Computed values

Crystal	Symmetry	Theory	Result
MnWO3F2	Cmcm, no. 63	r2SCAN+U	G-modulus 44.0 GPa; modulus of elasticity 115 GPa; Poisson's coefficient ν 0.30; volumetric mass density 5.80 g/cm3; modulus of hydrostatic compression 88.7 GPa; universal anisotropic index 1.6
Sr3WO6	Cc	r2SCAN	hole effective mass mh* at 35° from [001] 30 mₑ
Ra4AsI5	Immm, no. 71	r2SCAN+rVV10	formation energy -1.8 eV per atom
CmAsO4	I41/a, no. 88	r2SCAN	formation energy -2.5 eV per atom
CaEu(CN2)Br2	Cm, no. 8	r2SCAN	stiffness matrix element C11 110 GPa; stiffness matrix element C12 33.2 GPa; stiffness matrix element C13 39.8 GPa; stiffness matrix element C22 61.8 GPa; stiffness matrix element C23 28.2 GPa; stiffness matrix element C33 47.5 GPa
RbGdSe2	P63/mmc, no. 194	HSE06	calculated direct band gap 2.79 eV
Sr3PtZn3	C2/m	r2SCAN	formation energy -0.4 eV per atom
NaGdSiS4	P21, no. 4	r2SCAN	Gd 5d electron count per atom (filled states) 1.7; Gd 4f electron count per atom (filled states) 7.1; mean energy of the filled gadolinium 4f states measured from the valence band edge -4.17 eV; Si 3p electron count per atom (filled states) 2.2; S 3p electron count per atom (filled states) 4.7; mean energy of the filled sulfur 3p states measured from the valence band edge -1.86 eV
Rb3CeU2Se6	C2/m, no. 12	r2SCAN+rVV10	Ce magnetic moment 1.09 μB; U magnetic moment 2.67 μB
InTaOBr2Cl2	C2, no. 5	r2SCAN+rVV10	absolute value of eQV_zz/h at the chlorine nucleus 14.1 MHz; maximum chlorine nuclear quadrupole resonance (NQR) frequency 7.60 MHz
NaMg2AlF8	Cmmm, no. 65	r2SCAN	formation energy -3.7 eV per atom
RbBeAs	C2/m, no. 12	r2SCAN with spin–orbit coupling	valence-band spin-splitting energy 0.00 meV; valence-band linear Rashba/Dresselhaus spin-splitting coefficient 0.00 eV Å; magnitude of the conduction-band spin splitting 0.00 meV; conduction band spin splitting parameter αc 0.00 eV Å